First-principles data

TbNi9In2 (P4/mbm) by r2SCAN => smallest nickel–nickel separation d$_{min}$ 2.36 angstrom, nearest-neighbour bond length d(Ni–In) 2.60 angstrom, nearest-neighbour bond length d(Tb–Ni) 2.99 angstrom
In6Ga2Bi (C2/m) by r2SCAN => nearest-neighbour bond length d(In–Ga) 2.87 angstrom, nearest-neighbour bond length d(Ga–Bi) 3.21 angstrom
orthorhombic MnNi$_{6}$Rh$_{5}$ (Immm, orthorhombic) by r2SCAN => nearest-neighbour bond length d(Ni–Rh) 2.58 angstrom, nearest-neighbour bond length d(Mn–Ni) 2.59 angstrom
orthorhombic KCuPu$_{2}$Te$_{4}$ (Cmcm, orthorhombic) by r2SCAN+rVV10 => nearest-neighbour bond length d(Cu–Te) 2.63 angstrom, nearest-neighbour bond length d(Pu–Te) 3.07 angstrom, nearest-neighbour bond length d(K–Te) 3.45 angstrom
trigonal Au$_{6}$In$_{2}$Sb (P-3m1, trigonal) by r2SCAN => smallest gold–gold separation d$_{min}$ 2.85 angstrom, nearest-neighbour bond length d(Au–Sb) 2.85 angstrom, nearest-neighbour bond length d(Au–In) 2.86 angstrom
tetragonal potassium hexafluororhenate(IV) (P4$_{2}$/mnm, tetragonal) by r2SCAN => nearest-neighbour bond length d(Re–F) 1.96 angstrom, nearest-neighbour bond length d(K–F) 2.58 angstrom
orthorhombic Ba$_{2}$CuSi$_{3}$ (Fmmm, orthorhombic) by r2SCAN => nearest-neighbour bond length d(Cu–Si) 2.40 angstrom, smallest silicon–silicon separation d$_{min}$ 2.40 angstrom, nearest-neighbour bond length d(Ba–Si) 3.43 angstrom, nearest-neighbour bond length d(Ba–Cu) 3.48 angstrom
rhombohedral Sc$_{4}$MgIr$_{2}$ (R-3m, rhombohedral) by r2SCAN => nearest-neighbour bond length d(Sc–Ir) 2.67 angstrom, nearest-neighbour bond length d(Sc–Mg) 2.91 angstrom